DFT results

With r2SCAN, we obtain for Li3Pb2NpS6 [No. 12] a splitting between the top valence band and the next same-spin band of 0.20 eV.